Simulation summary

| formula | space group | case | method | remark | result |
|---|---|---|---|---|---|
| electron ionization of gaseous Si(OH)4 with neutral loss of Si(OH)3 to leave OH⁺ and 2 free electrons | - | - | PBE0-D3(BJ)//ωB97X-D3(BJ) | not checked against measurements | 0 K thermochemical limit for the reaction 18.58 eV |
| amorphous InGaZnO4 with a low mass density of 5.53 g cm⁻³ | - | Zn atom (neighbours O at 2.02, 2.03 and 2.12 Å; H at 1.66 Å; nearest metal Zn at 2.80 Å; 1.54 Å from the defect) at an O vacancy holding one H (charge +1; as H on metal; the missing O was bonded to 1 In and 2 Zn; nearest metals Zn at 1.5 Å, Zn at 1.6 Å, In at 2.5 Å, Ga at 2.9 Å and Zn at 3.4 Å) | DFT-r2SCAN | such values missed their lab check; a learned potential made the glass | ⁶⁷Zn NMR quadrupolar coupling parameter C_Q 19.2 MHz; quadrupolar asymmetry 0.37 |
| zincblende ZnS | F-43m, cubic | pair made of H in an interstitial position and a Cl atom occupying a S lattice site, in its lowest form at each charge | DFT-r2SCAN | not checked against measurements | algebraically smallest eigenvalue of P_ij, the elastic dipole tensor, in the 0 charge state (positive if the crystal expands) -0.1 eV; intermediate principal elastic dipole component, charge 0 (sign convention: positive = expansive) 6.5 eV; elastic dipole tensor, max. principal value (q = 0, > 0 for expansion) 6.5 eV |
| tetragonal Al3Ta | I4/mmm, tetragonal | Ta interstitial, Ta-Al dumbbell on Al's site, oriented about ⟨001⟩, D022 structure | RPBE + dilute-defect thermodynamics | not checked against measurements | effective defect formation energy E_f,eff from the local Arrhenius slope of concentration at 300 °C, stoichiometric compound 6.42 eV; E_f^eff (300 °C, 0.2 at.% excess Al) 7.58 eV; E_f^eff (300 °C, 0.2 at.% excess Ta) 5.55 eV |